Calculated properties

r2SCAN predicts that the (10-11) surface of Ir2PdSn4 (R-3m) (3.6 Å film) has a computed electronic band gap of 0.00 eV.